Calculated properties

## Sr₂Mg₆Sn₃ in P31m
HSEsol results
near-Fermi-level density of states (DOS, window half-width ≈ 0.4 eV): 0.271 states/eV per atom

## NbZn3 in P-6m2
HSE06 hybrid DFT results
near-Fermi-level density of states (DOS, window half-width ≈ 0.4 eV): 0.496 states/eV per atom

## NbMo(110) surface in Pm-3m, 13.6 Å film
PET-OMAD-S (machine-learned potential) results
γ_surf: 2.70 J/m^2

## RbTlAu2I4 in I222, (010) surface, 8.5 Å film
HSE06 hybrid DFT results
calculated smallest direct gap: 3.455 eV

## ZrO₂ in Pbcn
TASK results
m_h* (harmonic average over directions): 2.050 mₑ

## Ta₄NbV₂ in P2₁/m
DFT (PBEsol) results
near-Fermi-level density of states (DOS, window half-width ≈ 0.4 eV): 1.424 states/eV per atom
Ta₄Nb₃–Ta₄V₃ mixing energy (R-3m endmembers as reference): 10.33 meV per atom

## WN₂ in Fd-3m
SG4 results
calculated largest gap near E_F: 0.720 eV
calculated ε(lowest unoccupied) − ε(highest occupied): 0.720 eV

## MgHf3Pd4 in P4/mmm
optB86b-vdW results
near-Fermi-level density of states (DOS, window half-width ≈ 0.4 eV): 0.829 states/eV per atom

## Mg₂Ge in P31m, Pb_Mg defect (4-fold site), 1 in 18
HSE06 hybrid DFT results
near-Fermi-level density of states (DOS, window half-width ≈ 0.4 eV): 0.227 states/eV per atom

## CNAS (Ca₃Al₃Si₂NbO₁₄), Pb_Al defect, 1 in 6
HSE06 hybrid DFT results
energy of substitution: 7.46 eV

## HfTiAsP in P-3m1, Pb_As defect, 1 in 8
optB88-vdW results
near-Fermi-level density of states (DOS, window half-width ≈ 0.4 eV): 0.409 states/eV per atom

## ordered WS₁.₅Te₀.₅, Bi_W defect (next to 5 S and 1 Te) in a sheet, 1 in 12
r2SCAN meta-GGA results
calculated largest gap near E_F: 0.236 eV
calculated ε(lowest unoccupied) − ε(highest occupied): 0.236 eV